## alpha-quartz SiO2 [P3221, No. 154], vanadium on the Si site, sublattice concentration 1/9
EV93 results
total spin magnetic moment of the cell: 0.999 Bohr magnetons
largest atomic spin magnetic moment: 0.913 Bohr magnetons